Simulation summary

## amorphous Si64Al27Ca9 oxynitride with 23% N
r²SCAN+rVV10 results
remark: a learned potential made the glass
harmonic specific heat at 500 K: 0.963 J/(g K)
harmonic specific heat at 600 K: 1.02 J/(g K)

## amorphous C89H11 at 3.221 g/cm³
r²SCAN+rVV10 results
remark: a learned potential made the glass; the glass is under strong stress
harmonic specific heat at 500 K: 1.23 J/(g K)
harmonic specific heat at 600 K: 1.44 J/(g K)

## a-Bi₂O₃-Al₂O₃-Ta₂O₅ (32 mol% Al₂O₃ and 7 mol% Ta₂O₅, balance Bi₂O₃)
r²SCAN+rVV10 results
remark: a learned potential made the glass
harmonic specific heat at 500 K: 0.331 J/(g K)
harmonic specific heat at 600 K: 0.341 J/(g K)

## a-B₅₁C₄₉ (mass density 1.772 g cm⁻³)
r²SCAN+rVV10 results
remark: a learned potential made the glass
harmonic specific heat at 100 K: 0.195 J/(g K)
harmonic specific heat at 150 K: 0.396 J/(g K)
harmonic specific heat at 200 K: 0.612 J/(g K)
harmonic specific heat at 250 K: 0.819 J/(g K)
harmonic specific heat at 300 K: 1.01 J/(g K)
harmonic specific heat at 400 K: 1.31 J/(g K)